VMnO3 [R3c]; HSE06; maximum spin magnetic moment on a single atom 1.698 μB
Na2FeO4 (sodium ferrate) [Cmcm], -0.8% biaxial strain in the (001) plane; r2SCAN; maximum spin magnetic moment on a single atom 1.300 μB